DFT results

Calculations on AlScO3 in R3c with DFT-PBE yield a Debye temperature from elastic wave velocities of 763.7 K.

With DFT-PBE, we obtain for a neutral F vacancy (4-fold site) in BaSrF4 in R-3m (24-atom cell) an average displacement of first-nearest-neighbor atoms away from the defect site of 0.011 Å and a largest displacement of a host atom of 0.034 Å.